gas-phase dissociation RhMe(CO)3 → RhMe(CO)2 + CO by CCSD(T)//ωB97X-D3(BJ) (remark: not checked against measurements) → bond dissociation energy at 0 K 1.49 eV
reaction La(NH$_2$)(g) → La(g) + NH$_2$(g) by CCSD(T)//ωB97X-D3(BJ) (remark: not checked against measurements; spin-contaminated; an atom's spin-orbit lowering may be too small) → bond dissociation energy at 0 K 4.08 eV
removal of SiH$_3$ from gaseous Ga(SiH$_3$)$_2$ to leave Ga(SiH$_3$) by PBE0-D3(BJ)//ωB97X-D3(BJ) (remark: not checked against measurements) → bond dissociation energy at 0 K 1.52 eV
gas-phase dissociation SnH2(NMe2)2 → SnH2(NMe2) + NMe2 by PBE0-D3(BJ)//ωB97X-D3(BJ) (remark: not checked against measurements) → bond dissociation energy at 0 K 2.29 eV